Calculations on La-doped rutile TiO2 with 2 La replacing Ti and 1 O vacancy per 8 formula units (lowest arrangement found, stress-free, space group P1, the ideal rutile cell's axes a ≤ b, single domain at 0 K and fixed strain) with DFT-LDA (remark: the same calculation in r2SCAN+rVV10 missed its lab check; the rutile cell is probably only metastable; the rutile cell is partly reconstructed; undoped rutile TiO2 comes out much too soft) yield an average total (electronic + ionic) dielectric constant of 22.9, a static dielectric constant along a of 21.5, a b-axis static k value of 22.2 and an ε_c(0) of 24.9.
With r²SCAN+rVV10, we obtain for the etch step (*O)2SiF2 + HF(g) → (*O)SiF3 + *OH (HF breaking the Si-O back bond; once the site has reacted with 1 HF) on α-cristobalite SiO2(101) surface with a coverage of 4.9 F/nm² (1.63 nm² cell) (remark: not checked against measurements) an adsorption energy E_ads before reaction (negative = exothermic) of -0.27 eV, a reaction energy from separated reactants to product of -0.28 eV and a ΔE_r for the best of the sites examined (separated reactants to product) of -0.52 eV.
Calculations on the ligand transfer F* + HI → I* + HF, which hands I to a top In atom (originally bonded to 3 O and 3 F) on F-terminated bixbyite In2O3(111) (3.4 F nm⁻²) (1.78 nm² cell) with transition-state theory on r²SCAN+rVV10 (remark: this method missed its lab check on barriers) yield a base-10 logarithm of the forward rate per unoccupied site in s⁻¹, from the gas at 1 Torr, 150 °C of -0.7, a base-10 logarithm of the forward rate per unoccupied site in s⁻¹, from the gas at 1 Torr, 250 °C of -0.1, a base-10 logarithm of the forward rate per unoccupied site in s⁻¹, from the gas at 1 Torr, 350 °C of 0.3, a log10 of the surface reaction rate constant in s⁻¹ at 150 °C, from the adsorbed state of 5.8, a log10 of the surface reaction rate constant in s⁻¹ at 250 °C, from the adsorbed state of 7.0 and a log10 of the surface reaction rate constant in s⁻¹ at 350 °C, from the adsorbed state of 7.8.
With HSE, we obtain for Re on Mo's site beside an adatom of H in free-standing monolayer 2H-MoS2 (remark: such sites, shapes and spins missed their lab check) a total magnetic moment (spin only) in charge state 0 of 0.0 Bohr magnetons, a d_NN(Re–S), q = 0 of 2.31 Å, a net Bader charge of Re in the 0 charge state of 0.92 e, a d_NN(H–S), q = 0 of 1.38 Å, a vertical distance of H above the outermost atomic plane, charge 0 of 1.12 Å and a net Bader charge of H in the 0 charge state of -0.03 e.
Calculations on the aqueous equilibrium [Cd(H2O)7]²⁺ + C3H4N2 ⇌ [Cd(C3H4N2)(H2O)5]²⁺ + 2 H2O (ligand, in any protonation state: imidazole) with ωB97M-V/C-PCM//B3LYP-D4 with no outer waters (remark: the same calculation in ωB97M-V/SMD missed its lab check) yield a log K for binding at 25 °C of 6.2.
With r²SCAN molecular dynamics, we obtain for the recoil ejection of Cl from the surface of Cl-modified W(110) (4.7 Cl nm⁻² added to the bare surface) (kick along the outward normal to the Cl atom, which has 3 Cl-W bonds to the surface and is outermost, 0.85 nm² cell at 0 K, one trajectory after a recoil of 4.457 eV) a Cl height change z(10.52 fs) − z(0) of 0.50 Å, a Cl height change z(23.13 fs) − z(0) of 1.04 Å, a Cl height change z(38.07 fs) − z(0) of 1.57 Å, a Cl height change z(52.86 fs) − z(0) of 2.01 Å, a Cl height change z(73.99 fs) − z(0) of 2.54 Å and a Cl height change z(98.76 fs) − z(0) of 3.07 Å.
With rev-vdW-DF2//r²SCAN+rVV10, we obtain for the reaction OMe* → H2C=O* + H* (ligand's decomposition on a metal; following MeOH → OMe* + H) on uncovered Mo(110) surface (1.12 nm² cell) (remark: not checked against measurements) a Δ_rE of 0.20 eV and a reaction energy to the product, at the best site found of -0.25 eV.
Calculations on the Ru_i defect in β-MoSi2 with r²SCAN with HSE06 band edges + a hydrogenic model with r²SCAN's band mass (remark: an unsure finite-size correction; a lower state may be missing; less sure for a partly filled d or f shell; this method missed its lab check) yield a trap level E_t − E_v (0/-) of 0.00 eV, a trap depth E_c − E_t (0/-) of 0.54 eV, a trap level E_t − E_v (-/2-) of 0.01 eV and a trap depth E_c − E_t (-/2-) of 0.53 eV.
With r²SCAN, we obtain for tetragonal Al3Nb(100) surface in I4/mmm, no. 139 (D022 structure, 15.3 Å slab, relaxed in the 1×1 cell, cut between atomic planes 1.92 Å apart, with Nb and Al outermost on both sides, for the Nb atom 0.08 Å below the outermost atom) an atomic displacement along the outward surface normal from the bulk-truncated position of -0.07 Å, a lateral atomic relaxation from the bulk-truncated position of 0.00 Å, a Bader charge of -0.48 e and a nearest Nb–Al separation of 2.662 Å.
With r²SCAN+rVV10, we obtain for a C atom (in CH3; bonded to 3 H, and to Al and 2 Ru of the surface) of reacted Pt(MeCp)Me3 (split into C8H12Pt (on Al and Ru), CH3 (on Al and Ru) and H (on Ru)) on clean RuAl(110) slab (coverage 1.00 per nm²) (remark: other products may be lower) a shortest C–H bond length of 1.10 Å, a longest C–H bond of 1.14 Å, a r(C_ads–Al_surf) of 2.24 Å, a shortest C–Ru_surf bond distance of 2.26 Å, a longest C–Ru(surf) bond length of 2.29 Å and a z − z(top heavy atom of the adsorbate-free surface) of 1.7 Å.
With r²SCAN-D4//ωB97X-D3(BJ), we obtain for the gas-phase reaction Mo(MeCp)(CO)2(NO) + Si(NH2)4 → Mo(NH2)(CO)2(NO) + Si(NH2)3(cyclo[C(CH3)CHCHCHCH]) (second reactant: a molecular model of an amino group; surface modeled: silicon nitride) (remark: not checked against measurements; another of the model's groups binds in the highest saddle, which may lie too low) an enthalpy of the singlet transition state for step 2 of 2 relative to the separated reactants at 298 K of 131.9 kJ/mol.
Calculations on polar orthorhombic (Pca21) HfO2 with Ce on 6.25% of the cation sites ((111) film at -3% biaxial strain, one quasi-random Hf30Ce2O64 cell, uniform polarization reversal with oxygen crossing the cation planes, through Pbcm) with r²SCAN (remark: the same calculation in r2SCAN+rVV10 missed its lab check; real films switch at far lower fields) yield an intrinsic coercive field from the maximum slope of the switching path, forward of 19.5 MV/cm and an intrinsic switching field from the maximum slope of the energy path, backward of 16.9 MV/cm.